Computed values

monoclinic Al2BNP2 (Cm) by r²SCAN+D4 (remark: doubtful: it includes the strain energy of another functional's geometry) → formation energy from the elements -0.70 eV atom⁻¹